Simulation summary

[r2SCAN+rVV10] Ca3Ti2ON4 [Immm]: density = 3.51 g/cm³, energy above competing phases = 36 meV/atom, cohesive energy = 5.83 eV/atom
[r2SCAN] Sc2TcAg2 [P4/mmm, #123] (remark: the magnetic order is undecided): largest atomic moment = 0.63 μB, magnetisation = 0.00 T, size of the spin polarisation at Fermi level = 0.0 %, lead of parallel spins over the best other order = -1 meV per magnetic atom
[r2SCAN+rVV10] Cu2FeGaTe4 [I-4, #82]: largest atomic moment = 3.46 μB, magnetisation = 0.00 T, lead of parallel spins over the best other order = -74 meV per magnetic atom
[r2SCAN] Rb2Ga12Se13 [P-6, #174]: electronic permittivity = 5.18